DFT results

When barium gallate (space group Cc) is calculated with GGA-PBEsol, the average Ba-site bond length (3 nearest neighbors) is 2.691 Å.